When SbB3O6 (space group C2) (at 600 K) is calculated with r2SCAN meta-GGA, the percentage contribution of four-phonon processes to the scattering of heat-carrying phonons is 11 and the coherence contribution to lattice thermal conductivity in percent is 13.
We ran r2SCAN with HSE06 band edges on an O interstitial in Rb4ThMo4O16 (space group #15) and found that its E(2+/1+) - E_VBM is 0.14 eV.
When CoFe2O4 (space group #74) is calculated with BEEF-vdW, the calculated bandgap is 0.00 eV.
When a N–Ca defect pair (N_O–Ca_Zr) in monoclinic ZrO2 (space group #14) is calculated with HSE06 hybrid DFT (remark: Ca_Zr–N_O(+5) may not be converged), the E(5+/3+) - E_VBM is 0.54 eV and the E_CBM - E(5+/3+) is 4.75 eV.
When melt-quenched amorphous S10Sb12Te78 is calculated with r2SCAN meta-GGA, the low-frequency dielectric constant is 29.059.
When TaN(10-10) (P-62m) deposited on tetragonal Cu2CdGeSe4(103) is calculated with r2SCAN+rVV10 with HSE06 band edges (remark: this method failed a lab check: a barrier's change between two metals on one substrate), the electron injection barrier is 0.19 eV and the hole injection barrier is 0.62 eV.
We ran r2SCAN shifted to the HSE06 gap on K3Y3TcO8 (space group R-3m) and found that its threshold energy for direct absorption of 10 per micrometer is 5.44 eV.
We ran HSE06 hybrid DFT on a random mixed crystal of CdxZn1−xSnAs2 (x = 0.75) (space group #122) and found that its calculated bandgap is 0.37 eV.
When V6MnRu (space group #38) is calculated with r2SCAN + spin-orbit coupling, the MAE per unit volume is 0.0070 MJ/m³ and the MCA energy is 0.0045 meV per magnetic atom.
When La4IrSe2S (space group #10) is calculated with r2SCAN+rVV10, the principal component of the electric field gradient at the iridium site is -45.4 ×10²¹ V/m², the quadrupole asymmetry parameter for iridium is 0.16, the unsigned quadrupole coupling constant (QCC) of Ir is 895 MHz and the highest-frequency Ir NQR line is 449 MHz.
We ran HSE06 + spin-orbit coupling on holes in NH4GaF4 (space group I4/mcm) and found that its thermopower S with 1e+18 carriers/cm³ at 300 K is 618 uV/K, its thermopower S with 1e+19 carriers/cm³ at 300 K is 421 uV/K and its thermopower S with 1e+20 carriers/cm³ at 300 K is 234 uV/K.
We ran r2SCAN + spin-orbit coupling on FrKMnCl4 (space group #11) and found that its MCA energy is 0.016 meV per magnetic atom.